First-principles data

Compound & Space group & Case & Theory & Remark & Maximum zone-center phonon frequency (no LO-TO splitting) [cm⁻¹] \\
\hline
Pb3Se2Te & I4/mmm & - & DFT (PBEsol) & without LO-TO splitting & 117 \\
PtNi3Ge4 & R3 & - & MACE-MPA-0 (machine-learned potential) & without LO-TO splitting & 197 \\
Na4Ca2CS2 & P4/mmm & - & DFT (PBE) & without LO-TO splitting & 327 \\
GeSe & - & sheet & DFT (PBE) & without LO-TO splitting & 230 \\
HfSnO4 & Cmmm & +3% shear strain between [010] and [001] & DFT (PBE) & without LO-TO splitting & 725 \\
MnFe2Ni3 & C2/m & - & MACE-MPA-0 (machine-learned potential) & without LO-TO splitting & 261 \\
InGaAs2 & P3m1 & -2% biaxial strain in the (10-10) plane & PET-OMat-S (machine-learned potential) & without LO-TO splitting & 240 \\
InGa3TeSe3 & P3m1 & +3% uniaxial strain along [11-20], other dimensions held & PBE+D3(BJ) & without LO-TO splitting & 281 \\